DFT results

[r2SCAN+rVV10 shifted to the HSE06 gap] LiNa₂AsBr₆ (R3, rhombohedral): refractive index at long wavelengths = 2.05, electronic permittivity = 4.21, refractive index at 589 nm = 2.16, birefringence at long wavelengths = 0.023, birefringence at 589 nm = 0.030, Abbe number = 12
[r2SCAN+rVV10] CdTl₆Cl₈ (Fm3̄m, cubic): volume = 33.4 Å³ per atom
[r2SCAN] In₃Nb₁₂Ti (Pmmm, orthorhombic): permittivity at 633 nm (ε1) = -3.9, permittivity at 633 nm (ε2) = 25
[r2SCAN shifted to the HSE06 gap] MoVAlO₇ (Pnma, orthorhombic): refractive index at 589 nm (along a) = 1.97, refractive index at 589 nm (along b) = 2.04, refractive index at 589 nm (along c) = 1.99